{"compound": "Na6I5Br", "space_group": "C2/m", "method": "r2SCAN+rVV10", "calculated smallest direct gap including spin–orbit coupling (SOC) [eV]": 4.06}
{"compound": "K6AlSb3", "space_group": "P2_1/m, monoclinic", "method": "r2SCAN+rVV10", "calculated smallest direct gap including spin–orbit coupling (SOC) [eV]": 0.86}
{"compound": "K2CdSn", "space_group": "Cmcm, orthorhombic", "method": "r2SCAN", "calculated smallest direct gap including spin–orbit coupling (SOC) [eV]": 0.48}
{"compound": "Na5TlS4", "space_group": "P2_1/m, monoclinic", "method": "r2SCAN", "calculated smallest direct gap including spin–orbit coupling (SOC) [eV]": 1.82}